Cu₂O₁₂S₃ in #15 was studied in r²SCAN+SOC, where its r2SCAN+SOC band gap equals 0.67 eV.
Within r²SCAN+SOC, PdRuSn₂Ta₂ in #122 is found to have a r2SCAN+SOC band gap of 0.84 eV.
RbLiThTe3 in Cmcm was studied in r²SCAN+SOC, where its r2SCAN+SOC band gap equals 1.83 eV.
Within r²SCAN+SOC, C₁₃H₁₂N₄O₇ in #2 is found to have a r2SCAN+SOC band gap of 2.06 eV.